First-principles data

Ni2Cu7 (P-31m, No. 162)
functional: mBEEF
density of electronic states g(E) within roughly 0.2 eV on either side of the Fermi level: 0.498 states/eV per atom

Mg4IrPtAl2 (P-6m2, No. 187), -1% biaxial strain in the (0001) plane
functional: SCAN+rVV10
density of electronic states g(E) within roughly 0.2 eV on either side of the Fermi level: 0.386 states/eV per atom
energy difference ΔE with respect to the unstrained lattice: 2.617 meV/atom
average of the two in-plane principal stresses (tension taken as positive): -2.715 GPa

MoReTe4 (P-6m2, No. 187), at 4 GPa
functional: LDA
density of electronic states g(E) within roughly 0.2 eV on either side of the Fermi level: 0.578 states/eV per atom

half-Heusler MgCuSb, +3% biaxial strain in the (001) plane, other dimensions held
functional: PBEsol+D3(BJ)
density of electronic states g(E) within roughly 0.2 eV on either side of the Fermi level: 0.145 states/eV per atom
energy difference ΔE with respect to the unstrained lattice: 16.61 meV/atom

chrome carbide (Cmcm, No. 63)
functional: TPSS
density of electronic states g(E) within roughly 0.2 eV on either side of the Fermi level: 0.736 states/eV per atom

PtAgF4 (C2/m)
functional: PBEsol+SOC
density of electronic states g(E) within roughly 0.2 eV on either side of the Fermi level: 0.806 states/eV per atom

SrCu2SnSb2 (P-3m1, No. 164)
functional: LDA
density of electronic states g(E) within roughly 0.2 eV on either side of the Fermi level: 0.185 states/eV per atom
G_Hill: 28.22 GPa
isotropic Young's modulus in the Voigt–Reuss–Hill (VRH) scheme: 73.58 GPa
C11: 120.6 GPa
C12: 64.04 GPa
C13: 45.47 GPa

Ta3Mn2Ag (P4/mmm, No. 123), on the lattice of Hf3Mn2Ag
functional: PBEsol
density of electronic states g(E) within roughly 0.2 eV on either side of the Fermi level: 0.837 states/eV per atom

cubic LaTiO3 (Pm-3m)
functional: AM05
density of electronic states g(E) within roughly 0.2 eV on either side of the Fermi level: 0.377 states/eV per atom

Ru2Co2Ag (I4mm, No. 107)
functional: PBEsol
density of electronic states g(E) within roughly 0.2 eV on either side of the Fermi level: 1.281 states/eV per atom
spin polarization near EF: 5.68 %
G_Hill: 107.9 GPa
isotropic Young's modulus in the Voigt–Reuss–Hill (VRH) scheme: 279.6 GPa
C11: 409.6 GPa
C12: 112.8 GPa

Ir2Co7Ni (P3m1, No. 156), at 5 GPa
functional: r2SCAN-L
density of electronic states g(E) within roughly 0.2 eV on either side of the Fermi level: 0.928 states/eV per atom
spin polarization near EF: -30.84 %
maximum local spin moment: 1.748 Bohr magnetons

HfBi (P213)
functional: HSE06
density of electronic states g(E) within roughly 0.2 eV on either side of the Fermi level: 0.359 states/eV per atom
G_Hill: 52.62 GPa
isotropic Young's modulus in the Voigt–Reuss–Hill (VRH) scheme: 135.2 GPa
C11: 204.6 GPa
C12: 54.74 GPa
C44: 41.40 GPa